Relaxed structures from a DFT study of a free-standing (111) film of 6 cation layers cut from monoclinic (P21/c) Hf0.5Zr0.5O2; Hf and Zr in alternate planes, bare, doped with 1 La for Hf and 1 interstitial H per 49 Å² cell

They can include metastable forms, forms that only their symmetry keeps from distorting, and reference structures, such as a clean host or a free molecule. Many lattices were held, and may come from another functional. Learned potentials proposed many of the starting structures, and made any amorphous part.

A film (1 H, 11 Hf, 1 La, 48 O and 12 Zr atoms), relaxed in r2SCAN+rVV10:
73
Lattice="7.2949 0 0 -3.1298 6.7151 0 0 0 31.3" pbc="T T F"
O -1.146 6.086 6.993
O -0.354 1.207 7.321
O 1.73 5.381 7.277
O 3.437 2.085 7.526
Zr 1.615 1.054 7.936
Zr 5.186 0.653 7.999
Hf -0.151 4.852 8.22
Hf 3.153 4.1 8.286
O 1.235 3.231 8.618
O 5.217 4.121 8.638
O 0.118 6.636 9.136
O 3.075 5.938 9.282
O 5.486 1.629 9.781
O 1.077 0.958 10.001
O 3.242 3.383 10.203
O -0.185 4.413 10.403
Zr 5.251 3.41 10.731
Zr 1.326 2.932 10.841
Hf 6.502 0.232 11.014
Hf -0.514 6.489 11.127
O -2.409 5.514 11.456
O 1.477 6.54 11.633
O -0.494 2.208 11.86
O 2.357 1.515 12.118
O 1.825 3.963 12.558
O 4.65 3.247 12.814
O -0.443 5.603 13.059
O 3.437 6.688 13.241
Zr 1.538 5.696 13.603
Zr -2.351 5.216 13.686
Hf 2.787 2.545 13.833
Hf 6.195 2.057 13.908
O 4.289 1.096 14.271
O 0.882 2.154 14.442
O 3.079 4.49 14.701
O -1.365 3.779 14.958
O -1.877 6.257 15.403
O 0.923 5.538 15.659
O 6.259 1.189 15.859
O 2.837 2.258 16.062
Zr 0.937 1.285 16.432
Zr 4.348 0.793 16.486
Hf 2.477 4.335 16.744
Hf -0.92 4.823 16.677
O 0.592 3.387 17.118
O 4.472 4.403 17.261
O 2.494 0.069 17.553
O 2.255 6.087 17.732
O 4.773 1.8 18.227
O 0.34 1.115 18.482
O 2.552 3.588 18.749
O -0.873 4.548 18.898
Zr 4.553 3.558 19.243
Hf 5.829 0.398 19.428
Zr 0.683 3.107 19.416
Hf -1.217 6.646 19.585
O 4.245 5.661 19.938
O 0.788 6.605 20.095
O 6.073 2.32 20.315
O 1.727 1.679 20.522
O 0.769 4.048 21.212
O 4.058 3.471 21.335
O 5.942 0.133 21.566
O -1.211 6.051 21.858
Zr 4.165 5.327 22.116
Zr 0.906 5.926 22.059
Hf 5.58 2.14 22.349
La 1.995 2.509 22.685
O 3.982 1.101 23.009
O 2.373 4.901 23.146
O -0.086 1.912 23.349
O 5.146 3.909 23.523
H -1.617 4.059 24.307

A film (1 H, 11 Hf, 1 La, 48 O and 12 Zr atoms), relaxed in r2SCAN+rVV10:
73
Lattice="7.2949 0 0 -3.1298 6.7151 0 0 0 31.6" pbc="T T F"
O -1.132 6.087 7
O -0.337 1.216 7.325
O 1.748 5.385 7.281
O 3.454 2.087 7.534
Zr 1.632 1.057 7.943
Zr 5.206 0.657 8.004
Hf -0.134 4.854 8.226
Hf 3.171 4.104 8.291
O 1.253 3.236 8.624
O 5.236 4.118 8.643
O 0.137 6.636 9.142
O 3.102 5.946 9.28
O 5.498 1.627 9.791
O 1.097 0.961 10.008
O 3.257 3.399 10.212
O -0.169 4.412 10.412
Zr 5.268 3.41 10.736
Zr 1.345 2.934 10.849
Hf 6.521 0.232 11.02
Hf -0.493 6.492 11.134
O -2.387 5.517 11.463
O 1.501 6.526 11.637
O -0.474 2.203 11.867
O 2.393 1.523 12.115
O 1.83 3.956 12.577
O 4.67 3.248 12.82
O -0.426 5.63 13.075
O 3.453 6.683 13.253
Zr 1.56 5.693 13.615
Zr -2.33 5.212 13.69
Hf 2.808 2.538 13.845
Hf 6.219 2.053 13.916
O 4.317 1.096 14.282
O 0.911 2.12 14.445
O 3.102 4.478 14.715
O -1.316 3.789 14.94
O -1.89 6.237 15.43
O 0.952 5.535 15.674
O 6.278 1.237 15.89
O 2.852 2.242 16.077
Zr 0.965 1.273 16.446
Zr 4.377 0.783 16.505
Hf -0.898 4.806 16.678
Hf 2.506 4.33 16.764
O 0.619 3.383 17.125
O 4.509 4.332 17.267
O 2.525 0.028 17.556
O 2.349 6.106 17.718
O 4.696 1.745 18.284
O 0.418 1.128 18.521
O 2.555 3.607 18.78
O -0.842 4.527 18.908
Zr 4.571 3.538 19.262
Zr 0.685 3.082 19.414
Hf 5.847 0.387 19.47
Hf -1.167 6.592 19.597
O 4.256 5.683 19.912
O 0.863 6.449 20.112
O 6.106 2.3 20.243
O 1.863 1.656 20.573
O 4.026 3.515 21.337
O 0.776 3.863 21.323
O 5.961 0.099 21.679
O -1.141 5.808 21.67
Zr 4.191 5.356 22.135
Zr 0.904 5.938 22.106
Hf 2.213 2.598 22.361
La 5.969 2.357 22.606
O 3.716 1.16 22.861
O 2.369 4.673 23.093
O 0.725 1.818 23.328
O 5.143 4.424 23.808
H 4.6 4.366 24.6

A film (1 H, 11 Hf, 1 La, 48 O and 12 Zr atoms), relaxed in r2SCAN+rVV10:
73
Lattice="7.2949 0 0 -3.1298 6.7151 0 0 0 31.3" pbc="T T F"
O -1.12 6.103 6.994
O -0.326 1.227 7.319
O 1.757 5.399 7.277
O 3.464 2.102 7.525
Zr 1.642 1.071 7.937
Zr 5.215 0.672 7.997
Hf -0.123 4.869 8.22
Hf 3.18 4.117 8.285
O 1.262 3.249 8.618
O 5.245 4.134 8.636
O 0.147 6.652 9.136
O 3.106 5.958 9.278
O 5.511 1.643 9.781
O 1.106 0.975 10.002
O 3.268 3.405 10.204
O -0.158 4.428 10.404
Zr 5.278 3.425 10.727
Zr 1.353 2.949 10.845
Hf 6.529 0.247 11.013
Hf -0.484 6.505 11.128
O -2.38 5.53 11.454
O 1.506 6.554 11.636
O -0.466 2.221 11.86
O 2.391 1.533 12.115
O 1.846 3.978 12.567
O 4.677 3.26 12.81
O -0.416 5.626 13.063
O 3.463 6.7 13.243
Zr 1.564 5.714 13.615
Zr -2.325 5.226 13.675
Hf 2.817 2.556 13.836
Hf 6.221 2.067 13.907
O 4.321 1.115 14.28
O 0.913 2.15 14.438
O 3.112 4.5 14.703
O -1.334 3.793 14.949
O -1.866 6.257 15.402
O 0.96 5.563 15.67
O 6.289 1.216 15.868
O 2.863 2.271 16.068
Zr 0.971 1.283 16.419
Zr 4.386 0.824 16.525
Hf 2.523 4.357 16.744
Hf -0.907 4.829 16.671
O 0.619 3.403 17.103
O 4.499 4.417 17.285
O 2.517 0.062 17.545
O 2.3 6.111 17.738
O 4.803 1.835 18.273
O 0.378 1.138 18.485
O 2.574 3.562 18.728
O -0.854 4.527 18.903
Zr 0.681 3.082 19.307
Zr 4.537 3.615 19.338
Hf 5.839 0.382 19.465
Hf -1.2 6.604 19.584
O 4.224 5.703 19.912
O 0.829 6.534 20.044
O 6.107 2.336 20.358
O 1.811 1.673 20.535
O 1.01 4 21.093
O 4.047 3.444 21.477
O -1.065 5.849 21.627
O 5.797 0.156 21.705
Zr 0.886 5.846 22.029
Zr 5.529 2.144 22.339
Hf 2.025 2.635 22.321
La 4.291 5.537 22.681
O 3.683 1.249 22.87
O 0.29 1.833 22.985
O 2.087 4.56 23.25
O -1.692 3.709 23.777
H -0.892 3.622 24.306

A film (1 H, 11 Hf, 1 La, 48 O and 12 Zr atoms), relaxed in r2SCAN+rVV10:
73
Lattice="7.2949 0 0 -3.1298 6.7151 0 0 0 30.6" pbc="T T F"
O -1.192 6.057 7.025
O -0.397 1.183 7.349
O 1.686 5.355 7.307
O 3.392 2.056 7.557
Zr 5.145 0.626 8.028
Zr 1.571 1.025 7.967
Hf 3.109 4.073 8.317
Hf -0.195 4.823 8.251
O 1.191 3.205 8.649
O 5.173 4.088 8.667
O 0.076 6.606 9.167
O 3.038 5.915 9.307
O 5.441 1.599 9.814
O 1.035 0.93 10.033
O 3.195 3.366 10.237
O -0.231 4.381 10.436
Zr 5.206 3.379 10.76
Zr 1.282 2.902 10.875
Hf 6.458 0.203 11.045
Hf -0.555 6.46 11.16
O -2.452 5.485 11.486
O 1.436 6.504 11.663
O -0.534 2.173 11.899
O 2.329 1.491 12.142
O 1.768 3.926 12.601
O 4.608 3.204 12.84
O -0.486 5.592 13.099
O 3.387 6.654 13.275
Zr 1.497 5.665 13.642
Zr -2.398 5.175 13.703
Hf 2.753 2.512 13.866
Hf 6.157 2.01 13.951
O 4.254 1.071 14.327
O 0.855 2.083 14.478
O 3.044 4.447 14.725
O -1.388 3.745 14.969
O -1.997 6.193 15.425
O 0.93 5.525 15.7
O 6.217 1.19 15.953
O 2.813 2.252 16.118
Zr 0.928 1.237 16.458
Zr 4.299 0.775 16.562
Hf -0.991 4.773 16.697
Hf 2.445 4.327 16.776
O 0.583 3.368 17.133
O 4.409 4.385 17.33
O -0.653 6.711 17.445
O 2.178 6.074 17.854
O 4.609 1.711 18.442
O 0.359 1.161 18.538
O 2.499 3.63 18.806
O -0.966 4.36 18.863
Zr 0.625 3.08 19.39
Zr 4.466 3.51 19.384
Hf 5.964 0.356 19.483
La -0.901 6.607 19.841
O 4.15 5.675 20.308
O 6.213 2.187 20.509
O 1.818 1.998 20.712
O 4.431 0.05 20.752
O 0.47 4.387 21.154
O 4.1 3.319 21.435
H 0.268 3.713 21.855
O -1.113 6.285 22.316
Zr 4.347 5.252 22.486
Hf 5.7 2.207 22.584
Hf 2.294 2.471 22.56
Zr 1.036 6.023 22.583
O 6.125 0.152 22.834
O 0.367 2.442 23.033
O 2.347 4.443 23.088
O 3.85 1.324 23.268
O 5.302 3.915 23.575

A film (1 H, 11 Hf, 1 La, 48 O and 12 Zr atoms), relaxed in r2SCAN+rVV10:
73
Lattice="7.2949 0 0 -3.1298 6.7151 0 0 0 30.6" pbc="T T F"
O -1.173 6.035 7.004
O -0.381 1.152 7.33
O 1.702 5.331 7.288
O 3.41 2.032 7.536
Zr 1.588 1.002 7.948
Zr 5.159 0.602 8.009
Hf -0.179 4.801 8.231
Hf 3.123 4.047 8.297
O 1.205 3.179 8.628
O 5.187 4.07 8.648
O 0.089 6.585 9.149
O 3.042 5.885 9.295
O 5.464 1.579 9.789
O 1.048 0.906 10.014
O 3.213 3.326 10.213
O -0.214 4.36 10.413
Zr 5.222 3.358 10.74
Zr 1.296 2.88 10.857
Hf 6.472 0.184 11.024
Hf -0.541 6.437 11.142
O -2.441 5.461 11.464
O 1.444 6.502 11.649
O -0.523 2.159 11.879
O 2.32 1.46 12.139
O 1.805 3.918 12.567
O 4.619 3.181 12.82
O -0.467 5.53 13.067
O 3.402 6.641 13.247
Zr 1.508 5.65 13.623
Zr -2.392 5.159 13.68
Hf 2.764 2.504 13.845
Hf 6.163 1.992 13.926
O 4.255 1.051 14.302
O 0.852 2.108 14.458
O 3.053 4.448 14.707
O -1.427 3.708 14.983
O -1.934 6.202 15.361
O 0.937 5.508 15.684
O 6.235 1.099 15.904
O 2.828 2.263 16.08
Zr 0.932 1.231 16.421
Zr 4.299 0.776 16.533
Hf -0.984 4.783 16.668
Hf 2.45 4.327 16.763
O 0.567 3.353 17.101
O 4.397 4.505 17.333
O 2.478 0.022 17.403
O 2.069 6.036 17.916
O 4.707 1.786 18.326
O 0.337 1.133 18.489
O 2.526 3.493 18.73
O -0.952 4.387 18.848
Zr 0.605 3.05 19.324
Zr 4.478 3.545 19.357
Hf 5.924 0.418 19.455
La -0.905 6.627 19.791
O 4.046 5.688 20.262
O 6.196 2.312 20.475
H 1.913 4.702 20.566
O 1.697 1.928 20.72
O 4.386 0.302 20.754
O 1.01 4.509 20.869
O 4.012 3.384 21.386
O -1.06 5.989 22.156
Hf 2.165 2.605 22.525
Zr 4.287 5.246 22.478
Hf 5.67 2.249 22.551
Zr 0.996 6.099 22.554
O 6.103 0.214 22.784
O 0.301 2.453 23.087
O 2.295 4.544 23.138
O 3.701 1.355 23.197
O 5.149 3.889 23.596

A film (1 H, 11 Hf, 1 La, 48 O and 12 Zr atoms), relaxed in r2SCAN+rVV10:
73
Lattice="7.2949 0 0 -3.1298 6.7151 0 0 0 30.5" pbc="T T F"
O -1.17 6.022 6.99
O -0.369 1.157 7.303
O 1.707 5.306 7.25
O 3.411 2.026 7.485
Zr 1.594 0.995 7.928
Zr 5.158 0.597 7.951
Hf -0.154 4.799 8.21
Hf 3.127 4.022 8.258
O 1.222 3.17 8.611
O 5.213 4.031 8.617
O 0.114 6.578 9.125
O 3.085 5.871 9.228
O 5.38 1.522 9.73
O 1.113 0.905 9.996
O 3.227 3.331 10.195
O -0.169 4.386 10.394
Zr 5.254 3.354 10.66
Zr 1.321 2.884 10.856
Hf 6.478 0.15 10.953
Hf -0.512 6.448 11.135
O -2.378 5.459 11.403
O -0.519 2.137 11.631
O 1.464 6.497 11.679
O 2.272 1.44 12.232
O 1.731 3.877 12.637
O 4.564 3.275 12.775
O -0.456 5.517 13.105
O 3.44 6.499 13.167
Zr -2.388 5.123 13.645
Zr 1.541 5.64 13.67
La -0.915 2.057 13.94
Hf 2.861 2.529 13.906
O 4.164 0.971 14.433
O 1.116 2.33 14.834
O 3.103 4.495 14.773
H -0.811 6.665 14.877
O -1.502 3.916 15.175
O -1.637 6.436 15.342
O 0.976 5.512 15.814
O 6.411 0.983 16.129
O 3.03 2.333 16.351
Zr 4.449 0.803 16.687
Zr 1.027 1.386 16.708
Hf -0.856 4.843 16.828
Hf 2.553 4.37 16.868
O 0.6 3.404 17.309
O 4.495 4.651 17.439
O 2.5 0.096 17.685
O 2.168 6.058 18.025
O 4.942 1.877 18.385
O 0.398 1.162 18.738
O 2.602 3.508 18.83
O -0.835 4.607 19.071
Zr 4.559 3.62 19.391
Zr 0.696 3.169 19.544
Hf 5.85 0.434 19.677
Hf -1.199 6.677 19.806
O 4.225 5.707 20.139
O 3.94 0.028 20.319
O 6.109 2.42 20.551
O 1.752 1.757 20.755
O 1.029 4.169 21.258
O 3.938 3.454 21.403
O -1.146 5.996 21.846
O 5.929 0.185 21.922
Zr 4.225 5.245 22.35
Zr 0.901 6.017 22.274
Hf 2.027 2.727 22.513
Hf 5.596 2.312 22.559
O 3.74 1.355 23.021
O 0.254 2.174 23.172
O 2.341 4.695 23.276
O 5.273 4.022 23.51

A film (1 H, 11 Hf, 1 La, 48 O and 12 Zr atoms), relaxed in r2SCAN+rVV10:
73
Lattice="7.2949 0 0 -3.1298 6.7151 0 0 0 30.5" pbc="T T F"
O -1.163 6.031 6.995
O -0.363 1.179 7.312
O 1.717 5.319 7.257
O 3.421 2.036 7.49
Zr 1.599 1.005 7.932
Zr 5.162 0.619 7.96
Hf -0.145 4.807 8.213
Hf 3.14 4.033 8.262
O 1.238 3.183 8.618
O 5.223 4.048 8.634
O 0.122 6.583 9.131
O 3.099 5.884 9.224
O 5.371 1.537 9.742
O 1.13 0.917 9.997
O 3.242 3.345 10.205
O -0.155 4.392 10.399
Zr 5.258 3.386 10.695
Hf 6.479 0.155 10.943
Zr 1.34 2.895 10.861
Hf -0.502 6.438 11.133
O -2.366 5.49 11.415
O -0.509 2.146 11.606
O 1.469 6.487 11.687
O 2.271 1.415 12.254
O 1.772 3.868 12.637
O 4.608 3.336 12.837
O -0.435 5.414 13.122
O 3.449 6.522 13.161
Zr -2.359 5.258 13.735
Zr 1.535 5.644 13.687
La -0.857 2.052 13.882
Hf 2.902 2.511 13.899
O 4.259 0.984 14.393
O 1.137 2.361 14.838
O 3.118 4.512 14.794
O -1.606 3.8 15.314
O -1.759 6.327 15.483
H 4.877 3.547 15.79
O 0.962 5.502 15.814
O 6.389 1.076 16.116
O 3.102 2.343 16.29
Zr 4.472 0.79 16.649
Zr 1.051 1.305 16.63
Hf 2.514 4.349 16.879
Hf -0.825 4.959 16.93
O 0.601 3.421 17.31
O 4.51 4.559 17.445
O 2.562 0.14 17.738
O 2.21 6.048 17.998
O 4.936 1.853 18.384
O 0.411 1.14 18.71
O 2.604 3.486 18.829
O -0.827 4.629 19.077
Zr 4.563 3.593 19.384
Zr 0.696 3.147 19.52
Hf 5.862 0.427 19.665
Hf -1.197 6.689 19.832
O 4.232 5.695 20.136
O 3.953 0.019 20.315
O 6.119 2.412 20.536
O 1.75 1.761 20.754
O 1.032 4.163 21.243
O 3.944 3.443 21.4
O 5.94 0.182 21.917
O -1.143 6.003 21.855
Zr 4.23 5.239 22.343
Zr 0.912 6.01 22.266
Hf 2.025 2.732 22.51
Hf 5.595 2.307 22.551
O 3.747 1.348 23.014
O 0.255 2.176 23.168
O 2.344 4.692 23.271
O 5.276 4.017 23.505

A film (1 H, 11 Hf, 1 La, 48 O and 12 Zr atoms), relaxed in r2SCAN+rVV10:
73
Lattice="7.2949 0 0 -3.1298 6.7151 0 0 0 30.5" pbc="T T F"
O -1.087 6.123 6.978
O -0.299 1.215 7.303
O 1.78 5.409 7.26
O 3.491 2.116 7.496
Zr 1.667 1.086 7.928
Zr 5.236 0.687 7.981
Hf -0.093 4.896 8.205
Hf 3.199 4.118 8.263
O 1.279 3.261 8.6
O 5.264 4.165 8.623
O 0.168 6.678 9.129
O 3.102 5.942 9.283
O 5.567 1.667 9.74
O 1.134 0.993 9.994
O 3.298 3.344 10.165
O -0.124 4.462 10.382
Zr 5.301 3.459 10.692
Zr 1.367 2.983 10.834
Hf 6.559 0.26 10.988
Hf -0.459 6.525 11.133
O -2.351 5.543 11.445
O 1.518 6.639 11.634
O -0.474 2.266 11.822
O 2.277 1.522 12.191
O 1.984 4.067 12.467
O 4.677 3.292 12.788
O -0.362 5.556 13.037
O 6.649 0.042 13.207
Zr 1.606 5.737 13.616
Zr -2.283 5.28 13.724
Hf 6.139 2.065 13.819
Hf 2.891 2.629 13.787
O 4.302 1.122 14.15
O 0.816 2.583 14.331
O 3.165 4.563 14.689
H 0.612 3.38 14.856
O -1.422 3.755 14.995
O -1.751 6.318 15.404
O 0.937 5.354 15.646
O 6.46 1.132 15.708
O 2.621 2.326 15.939
La 4.353 0.9 16.626
Zr 0.908 1.266 16.607
Zr 2.489 4.336 16.832
Hf -0.935 4.813 16.752
O 0.511 3.344 17.218
O 4.495 4.303 17.318
O -0.773 6.702 17.69
O 2.321 5.957 18.017
O 5.031 1.835 18.535
O 0.352 1.092 18.665
O 2.579 3.31 18.725
O -0.87 4.529 19.034
Zr 4.543 3.546 19.4
Zr 0.657 3.086 19.484
Hf 5.861 0.364 19.715
Hf -1.215 6.595 19.781
O 4.231 5.627 20.127
O 0.803 6.646 20.28
O 6.156 2.373 20.62
O 1.703 1.659 20.723
O 1.072 4.092 21.187
O 3.915 3.369 21.396
O -1.15 5.885 21.837
O 5.927 0.097 21.922
Zr 0.889 5.917 22.245
Zr 4.216 5.152 22.352
Hf 2.021 2.637 22.474
Hf 5.604 2.223 22.582
O 3.724 1.259 22.988
O 0.258 2.098 23.18
O 2.315 4.603 23.256
O 5.246 3.935 23.522
